Computed values

Within DD-PBE0 on HSE06 geometries, Tc substituting for Al in corundum (aluminium oxide) (Q = +2, S = 1, ~C1) is found to have a total net spin on aluminum atoms of 0.04 electrons, a total net spin on oxygen atoms of 0.39 electrons and a total net spin on technetium atoms of 1.57 electrons.